| formula | space group | method | energy of formation [eV/atom] |
|---|---|---|---|
| orthorhombic NaInSn2 | P212121 | r²SCAN | -0.20 |